* SiF4 adsorbed on the (10-12) facet of NbSi2 with Si as the terminating layer: rev-vdW-DF2 longest F-Si bond length within the adsorbate 1.58 Å
* SiF3I adspecies on the Si termination of tetragonal MoSi2(112): rev-vdW-DF2 longest F-Si bond length within the adsorbate 1.59 Å, Si-I bond length within the adsorbate 2.41 Å
* SiF4/Ir(211): rev-vdW-DF2 longest F-Si bond length within the adsorbate 1.58 Å